Calculated properties

With PET-OMat-S (machine-learned potential), we obtain for KOs2S6 (Fd-3m) (at 4 GPa) a cell volume per atom of 23.0 Å³/atom.
Calculations on C2Co3Fe3Mg2 (P4mm) (-0.5% uniaxial strain along [110]) with DFT-PBEsol yield a cell volume per atom of 10.6 Å³/atom.